Simulation summary

At the RPBE ΔSCF on r2SCAN+rVV10 geometries level, a surface Ni atom (bonded to 6 Al and 4 Ni, and to 2 Si of the adsorbate; 0.1 Å above the adsorbate-free surface's top heavy atom) beside intact adsorbed Si2H6 on clean NiAl(110) surface (adsorbed at an areal density of 1.08/nm²) (remark: its lab check passed, but had no case like this; partly dissociated, with a bond stretched by over 18%) shows a Ni 2p3/2 binding energy (referenced to the Fermi level, calibrated to one measured line) of 853.45 eV and a nickel 2p3/2 core-electron binding energy shift (ΔCEBE) from the same level in the substrate of 0.57 eV.